Computed values

Re grain-boundary diffusion in bcc Mo, Σ9 (114)/[1-10] symmetric tilt boundary | DFT-r2SCAN (remark: this method missed its lab check) | migration activation energy Em of interstitial(cy) Re parallel to [1-10]: 1.05 eV | migration activation energy Em of interstitial(cy) Re parallel to [22-1]: 1.23 eV